* full-Heusler ScNi$_2$Sn, r2SCAN structure: r2SCAN + spin-orbit coupling + Boltzmann transport with a constant mean free path (remark: not checked against measurements) transverse orbital magnetoresistance ratio averaged over three axes for field times mean free path of 100 T nm 1.3 %, transverse orbital magnetoresistance ratio averaged over three axes for field times mean free path of 1000 T nm 34 %, orbital LMR at B × MFP = 100 T nm (mean of three axes) 0.75 %, orbital LMR at B × MFP = 1000 T nm (mean of three axes) 15 %
* cubic ZrNiBi [F$\bar{4}$3m], r2SCAN structure: PBEsol + Boltzmann transport with a constant mean free path (remark: not checked against measurements) transverse orbital magnetoresistance ratio averaged over three axes for field times mean free path of 100 T nm 0.78 %, transverse orbital magnetoresistance ratio averaged over three axes for field times mean free path of 1000 T nm 15 %, orbital LMR at B × MFP = 100 T nm (mean of three axes) 0.47 %, orbital LMR at B × MFP = 1000 T nm (mean of three axes) 4.5 %
* 4H-Ag [P63/mmc], r2SCAN structure: r2SCAN + spin-orbit coupling + Boltzmann transport with a constant mean free path (remark: not checked against measurements) transverse orbital magnetoresistance ratio averaged over three axes for field times mean free path of 100 T nm 1.2 %, transverse orbital magnetoresistance ratio averaged over three axes for field times mean free path of 1000 T nm 21 %, orbital LMR at B × MFP = 100 T nm (mean of three axes) 0.053 %, orbital LMR at B × MFP = 1000 T nm (mean of three axes) 1.2 %
* SnMo6S8 [R-3], r2SCAN structure: r2SCAN + spin-orbit coupling + Boltzmann transport with a constant mean free path (remark: not checked against measurements) transverse orbital magnetoresistance ratio averaged over three axes for field times mean free path of 100 T nm 1.6 %, transverse orbital magnetoresistance ratio averaged over three axes for field times mean free path of 1000 T nm 50 %, orbital LMR at B × MFP = 100 T nm (mean of three axes) 0.91 %, orbital LMR at B × MFP = 1000 T nm (mean of three axes) 21 %
* hexagonal HfBe$_5$ [P6/mmm], r2SCAN structure: HSE06 + Boltzmann transport with a constant mean free path (remark: not checked against measurements) transverse orbital magnetoresistance ratio averaged over three axes for field times mean free path of 100 T nm 1.6 %, transverse orbital magnetoresistance ratio averaged over three axes for field times mean free path of 1000 T nm 66 %, orbital LMR at B × MFP = 100 T nm (mean of three axes) 0.44 %, orbital LMR at B × MFP = 1000 T nm (mean of three axes) 6.5 %
* tetragonal CaAu$_2$Ge$_2$ [I4/mmm], r2SCAN structure: LAK + Boltzmann transport with a constant mean free path (remark: not checked against measurements) transverse orbital magnetoresistance ratio averaged over three axes for field times mean free path of 100 T nm 0.84 %, transverse orbital magnetoresistance ratio averaged over three axes for field times mean free path of 1000 T nm 25 %, orbital LMR at B × MFP = 100 T nm (mean of three axes) 0.25 %, orbital LMR at B × MFP = 1000 T nm (mean of three axes) 8.2 %
* cubic Lu$_3$TlC [Pm$\bar{3}$m], r2SCAN structure: r2SCAN + spin-orbit coupling + Boltzmann transport with a constant mean free path (remark: not checked against measurements; its Fermi surface is small, so slight doping could change this greatly) transverse orbital magnetoresistance ratio averaged over three axes for field times mean free path of 100 T nm 6.7 %, transverse orbital magnetoresistance ratio averaged over three axes for field times mean free path of 1000 T nm 250 %, orbital LMR at B × MFP = 100 T nm (mean of three axes) 2.9 %, orbital LMR at B × MFP = 1000 T nm (mean of three axes) 21 %
* monoclinic La$_7$Os$_4$C$_9$ [C2/m], r2SCAN structure, axes b < c < a: PBEsol + Boltzmann transport with a constant mean free path (remark: not checked against measurements) transverse orbital magnetoresistance ratio averaged over three axes for field times mean free path of 100 T nm 2.5 %, transverse orbital magnetoresistance ratio averaged over three axes for field times mean free path of 1000 T nm 64 %, orbital LMR at B × MFP = 100 T nm (mean of three axes) 1.2 %, orbital LMR at B × MFP = 1000 T nm (mean of three axes) 34 %
* ZrNiH3 [Cmcm], r2SCAN structure, axes a < c < b: r2SCAN + Boltzmann transport with a constant mean free path (remark: not checked against measurements) transverse orbital magnetoresistance ratio averaged over three axes for field times mean free path of 100 T nm 0.58 %, transverse orbital magnetoresistance ratio averaged over three axes for field times mean free path of 1000 T nm 21 %, orbital LMR at B × MFP = 100 T nm (mean of three axes) 0.15 %, orbital LMR at B × MFP = 1000 T nm (mean of three axes) 5.7 %
* orthorhombic Pd$_3$Bi [Pmma], r2SCAN structure, axes c < b < a: PBEsol + Boltzmann transport with a constant mean free path (remark: not checked against measurements) transverse orbital magnetoresistance ratio averaged over three axes for field times mean free path of 100 T nm 2.3 %, transverse orbital magnetoresistance ratio averaged over three axes for field times mean free path of 1000 T nm 50 %, orbital LMR at B × MFP = 100 T nm (mean of three axes) 1.2 %, orbital LMR at B × MFP = 1000 T nm (mean of three axes) 16 %
* tetragonal BaRh$_2$P$_2$ [I4/mmm], r2SCAN structure: LAK + Boltzmann transport with a constant mean free path (remark: not checked against measurements) transverse orbital magnetoresistance ratio averaged over three axes for field times mean free path of 100 T nm 0.97 %, transverse orbital magnetoresistance ratio averaged over three axes for field times mean free path of 1000 T nm 33 %, orbital LMR at B × MFP = 100 T nm (mean of three axes) 0.38 %, orbital LMR at B × MFP = 1000 T nm (mean of three axes) 12 %
* hexagonal Y$_2$Ni$_{12}$As$_7$ [P$\bar{6}$], r2SCAN structure: r2SCAN + Boltzmann transport with a constant mean free path (remark: not checked against measurements) transverse orbital magnetoresistance ratio averaged over three axes for field times mean free path of 100 T nm 2.2 %, transverse orbital magnetoresistance ratio averaged over three axes for field times mean free path of 1000 T nm 75 %, orbital LMR at B × MFP = 100 T nm (mean of three axes) 1.0 %, orbital LMR at B × MFP = 1000 T nm (mean of three axes) 22 %
* CsCl-type YMg, r2SCAN structure: LAK + Boltzmann transport with a constant mean free path (remark: not checked against measurements) transverse orbital magnetoresistance ratio averaged over three axes for field times mean free path of 100 T nm 0.82 %, transverse orbital magnetoresistance ratio averaged over three axes for field times mean free path of 1000 T nm 15 %, orbital LMR at B × MFP = 100 T nm (mean of three axes) 0.39 %, orbital LMR at B × MFP = 1000 T nm (mean of three axes) 6.3 %
* Nb5Ga3 [I4/mcm], r2SCAN structure: PBEsol + Boltzmann transport with a constant mean free path (remark: not checked against measurements) transverse orbital magnetoresistance ratio averaged over three axes for field times mean free path of 100 T nm 4.0 %, transverse orbital magnetoresistance ratio averaged over three axes for field times mean free path of 1000 T nm 78 %, orbital LMR at B × MFP = 100 T nm (mean of three axes) 2.0 %, orbital LMR at B × MFP = 1000 T nm (mean of three axes) 24 %
* L12 Al$_3$Lu [Pm$\bar{3}$m], r2SCAN structure: r2SCAN + spin-orbit coupling + Boltzmann transport with a constant mean free path (remark: not checked against measurements) transverse orbital magnetoresistance ratio averaged over three axes for field times mean free path of 100 T nm 0.71 %, transverse orbital magnetoresistance ratio averaged over three axes for field times mean free path of 1000 T nm 20 %, orbital LMR at B × MFP = 100 T nm (mean of three axes) 0.39 %, orbital LMR at B × MFP = 1000 T nm (mean of three axes) 13 %
* orthorhombic Mg$_2$Au [Pnma], r2SCAN structure, axes b < a < c: LAK + Boltzmann transport with a constant mean free path (remark: not checked against measurements) transverse orbital magnetoresistance ratio averaged over three axes for field times mean free path of 100 T nm 4.0 %, transverse orbital magnetoresistance ratio averaged over three axes for field times mean free path of 1000 T nm 66 %, orbital LMR at B × MFP = 100 T nm (mean of three axes) 2.3 %, orbital LMR at B × MFP = 1000 T nm (mean of three axes) 33 %
* pyrite-type platinum diantimonide, r2SCAN structure: r2SCAN + Boltzmann transport with a constant mean free path (remark: not checked against measurements; its Fermi surface is small, so slight doping could change this greatly; it has a gap, or nearly one, in some functional, so may be no metal) transverse orbital magnetoresistance ratio averaged over three axes for field times mean free path of 100 T nm 12 %, transverse orbital magnetoresistance ratio averaged over three axes for field times mean free path of 1000 T nm 550 %, orbital LMR at B × MFP = 100 T nm (mean of three axes) 2.1 %, orbital LMR at B × MFP = 1000 T nm (mean of three axes) 9.7 %
* tetragonal BaMg$_2$Ge$_2$ [I4/mmm], r2SCAN structure: HSE06 + Boltzmann transport with a constant mean free path (remark: not checked against measurements) transverse orbital magnetoresistance ratio averaged over three axes for field times mean free path of 100 T nm 3.5 %, transverse orbital magnetoresistance ratio averaged over three axes for field times mean free path of 1000 T nm 130 %, orbital LMR at B × MFP = 100 T nm (mean of three axes) 0.88 %, orbital LMR at B × MFP = 1000 T nm (mean of three axes) 6.9 %
* rhombohedral Ca$_3$Ni$_7$B$_2$ [R$\bar{3}$m], r2SCAN structure: LAK + Boltzmann transport with a constant mean free path (remark: not checked against measurements) transverse orbital magnetoresistance ratio averaged over three axes for field times mean free path of 100 T nm 3.9 %, transverse orbital magnetoresistance ratio averaged over three axes for field times mean free path of 1000 T nm 120 %, orbital LMR at B × MFP = 100 T nm (mean of three axes) 2.0 %, orbital LMR at B × MFP = 1000 T nm (mean of three axes) 33 %
* hexagonal Li$_2$ZnGe [P6$_3$/mmc], r2SCAN structure: r2SCAN + Boltzmann transport with a constant mean free path (remark: not checked against measurements) transverse orbital magnetoresistance ratio averaged over three axes for field times mean free path of 100 T nm 3.0 %, transverse orbital magnetoresistance ratio averaged over three axes for field times mean free path of 1000 T nm 63 %, orbital LMR at B × MFP = 100 T nm (mean of three axes) 0.21 %, orbital LMR at B × MFP = 1000 T nm (mean of three axes) 3.5 %
* CrB-type nickel monoboride, r2SCAN structure, axes a < c < b: LAK + Boltzmann transport with a constant mean free path (remark: not checked against measurements) transverse orbital magnetoresistance ratio averaged over three axes for field times mean free path of 100 T nm 0.72 %, transverse orbital magnetoresistance ratio averaged over three axes for field times mean free path of 1000 T nm 20 %, orbital LMR at B × MFP = 100 T nm (mean of three axes) 0.65 %, orbital LMR at B × MFP = 1000 T nm (mean of three axes) 13 %
* dhcp lanthanum [P6$_3$/mmc], r2SCAN structure: PBEsol + Boltzmann transport with a constant mean free path (remark: not checked against measurements; the structure isn't fully relaxed; the lattice has imaginary phonons at 295 K in one or more functionals) transverse orbital magnetoresistance ratio averaged over three axes for field times mean free path of 100 T nm 4.5 %, transverse orbital magnetoresistance ratio averaged over three axes for field times mean free path of 1000 T nm 72 %, orbital LMR at B × MFP = 100 T nm (mean of three axes) 2.5 %, orbital LMR at B × MFP = 1000 T nm (mean of three axes) 34 %
* D024 TiPd$_3$ [P6$_3$/mmc], r2SCAN structure: r2SCAN + spin-orbit coupling + Boltzmann transport with a constant mean free path (remark: not checked against measurements) transverse orbital magnetoresistance ratio averaged over three axes for field times mean free path of 100 T nm 0.75 %, transverse orbital magnetoresistance ratio averaged over three axes for field times mean free path of 1000 T nm 37 %, orbital LMR at B × MFP = 100 T nm (mean of three axes) 0.16 %, orbital LMR at B × MFP = 1000 T nm (mean of three axes) 5.7 %
* B19 MoPt, r2SCAN structure, axes b < a < c: HSE06 + Boltzmann transport with a constant mean free path (remark: not checked against measurements) transverse orbital magnetoresistance ratio averaged over three axes for field times mean free path of 100 T nm 0.71 %, transverse orbital magnetoresistance ratio averaged over three axes for field times mean free path of 1000 T nm 22 %, orbital LMR at B × MFP = 100 T nm (mean of three axes) 0.25 %, orbital LMR at B × MFP = 1000 T nm (mean of three axes) 5.8 %